## trigonal MgZnSSe (P3m1), (11-20) face, film 8.1 angstroms in thickness
MACE-MPA-0+D3(BJ) (machine-learned potential) results
surface energy γ: 0.53 J m-2

## ScCu2N2Cl (P-6m2), (11-20) surface, 4.8 Å film
r2SCAN results
surface energy γ: 0.70 J m-2

## Bi2Se3 (Pnma), (100) surface, 5.8 Å film
PET-OMat-S (machine-learned potential) results
surface energy γ: 0.04 J m-2

## orthorhombic InS (Pnnm), (010) surface, 5.3 Å film
PBEsol results
surface energy γ: 0.62 J m-2

## Ti2NbN3 (P-3m1), (10-10) surface, 5.2 Å film
PBEsol results
surface energy γ: 2.81 J m-2

## tetragonal WMo2 (I4/mmm), (110) face, film 4.4 angstroms in thickness
EAM (force field) results
surface energy γ: 2.31 J m-2

## tetragonal Fe3Co2Pt (P4/mmm), (110) face, film 5.9 angstroms in thickness
SevenNet-0 (machine-learned potential) results
surface energy γ: 2.06 J m-2

## orthorhombic Ta2MoCN2 (Amm2), (010) face, film 4.5 angstroms in thickness
PBEsol results
surface energy γ: 3.67 J m-2

## Mg2Y Laves phase, (10-10) face, film 10.4 angstroms in thickness
PET-OMat-S (machine-learned potential) results
surface energy γ: 0.81 J m-2

## trigonal ordered GaP0.5As0.5 (P3m1), (11-20) face, film 7.8 angstroms in thickness
LDA results
surface energy γ: 0.77 J m-2

## tetragonal CaCdF4 (P4/mmm), (101) face, film 12.7 angstroms in thickness
revPBE+D3(BJ) results
remark: doubtful: it includes the strain energy of another functional's geometry
surface energy γ: 0.56 J m-2

## tetragonal zircon BiVO4, (110) face, film 10.5 angstroms in thickness
PBE results
surface energy γ: 0.41 J m-2